Simulation summary

- Mo(110), with half a layer of O in threefold hollows (2×1), reaction aniline → NHPh* + H* (by N-H scission, on the surface's metal atoms), 1.12 nm² cell: RPBE//r2SCAN+rVV10 (remark: not checked against measurements) reaction energy with the products still adsorbed, referenced to the separated reactants 0.23 eV
- bond scission of adsorbed CHCCHCO that gives CHCCHC* and O* on rhodium (111): r2SCAN+rVV10//rev-vdW-DF2 (remark: not checked against measurements; the slab's lower magnetic state isn't used) surface reaction energy ΔE, each adsorbate in its own cell 0.03 eV